Simulation summary

* MgCdAsCl [P3m1], (11-20) surface, 4.4 Å film: PET-OMAD-S (machine-learned potential) surface formation energy 0.24 J/m^2
* MgZnSSe [P3m1], (11-20)-oriented surface, 16.1 Å thick layer: MACE-MPA-0 (machine-learned potential) surface formation energy 0.29 J/m^2